Computed values

Q: What does DFT (r2SCAN) give for MgNb2O6 [Pbcn]?
A: The share of the positive part of the expansion at 300 K that modes with a negative Grüneisen parameter cancel, by r2SCAN is 1 %, the mean linear thermal expansion at 300 K in the full quasi-harmonic approximation by r2SCAN is 6.5 10⁻⁶/K, the highest thermal expansion in any direction at 300 K by r2SCAN is 6.9 10⁻⁶/K, the lowest thermal expansion in any direction at 300 K by r2SCAN is 5.8 10⁻⁶/K, the thermal expansion along the least expanding axis at 300 K by r2SCAN is 5.8 10⁻⁶/K and the spread of the thermal expansion among the three axes at 300 K by r2SCAN is 1.2 10⁻⁶/K.

Q: What does DFT (r2SCAN) give for Mn2Al15C8 [No. 13]?
A: The formation energy is -0.15 eV per atom.

Q: What does DFT (r2SCAN) give for CaAlGe [No. 189]?
A: The net magnetic moment is 0.00 μB per atom.

Task: estimate the hybrid DFT (HSE06) result for K2Li4Lu4O9 [No. 12].
Answer: formation energy -2.75 eV per atom

Q: What does DFT (r2SCAN) give for Ba2La2MgTi3O12 [No. 166]?
A: The density is 6.09 g/cm³, the energy above competing phases is 23 meV/atom and the cohesive energy is 6.55 eV/atom.

Task: estimate the DFT (r2SCAN) result for CaRe6Si4 [No. 187].
Answer: bulk modulus 239 GPa

Task: estimate the r²SCAN, of the electrons alone, at long wavelengths result for BiAsO3 [Cc].
Answer: birefringence 0.131 and refractive index 2.176

Task: estimate the r²SCAN+U+rVV10 result for V(O2)F3 [No. 63].
Answer: volume 13.1 Å³ per atom

Q: What does r²SCAN+U give for Fe4WO9 [No. 2]?
A: The largest atomic moment is 3.95 μB, the magnetisation is 0.00 T and the lead of parallel spins over the best other order is -175 meV per magnetic atom.

Task: estimate the ensemble Monte Carlo (on r²SCAN's valleys corrected by HSE06) result for AgMgBe2AlTe5 [No. 1] (bands: hse06, direction: fastest, kelvin: 300, field: 100, length: 50).
Answer: electron mobility along the field by Monte Carlo 140 cm²/(V s)

Task: estimate the HSE06+D3 result for Al2SiTe [No. 122].
Answer: formation energy -0.13 eV per atom

Task: estimate the r²SCAN+rVV10 result for Cs7O2I3 [No. 65].
Answer: net magnetic moment 0.00 μB per atom

Task: estimate the full matrix elements in PBEsol, on HSE06's bands result for LiNbO3-type zinc metastannate [No. 161] (carriers: electrons).
Answer: electron mobility from full matrix elements 250 cm²/(V s)

Task: estimate the PBE0 result for Pb2Te7O16 [No. 5].
Answer: theoretical least direct gap 4.85 eV, theoretical band gap with spin-orbit coupling 4.66 eV, density 5.84 g/cm³ and energy above competing phases 48 meV/atom

Q: What does AMSET without the carriers' screening of phonons (r²SCAN's bands fitted to HSE06's, with spin-orbit coupling) give for Cu4MgNb2Te8 [No. 121]?
A: The mobility of holes at 600 K by AMSET is 41 cm²/(V s), the peak power factor with holes at 600 K by AMSET is 13.8 μW/(cm K²), the Seebeck coefficient with 10¹⁹ holes per cm³ at 600 K by AMSET is 403 μV/K, the peak figure of merit with holes at 600 K for an assumed lattice is 0.63, the mobility of holes at 600 K by AMSET along the second-best axis is 59 cm²/(V s) and the rate at which polar phonons scatter holes in the pure crystal at 600 K is 38.6 per ps.

Task: estimate the r²SCAN+rVV10 result for Cd2Ga4GeAs4Se4 [No. 119].
Answer: density 5.36 g/cm³ and cohesive energy 3.26 eV/atom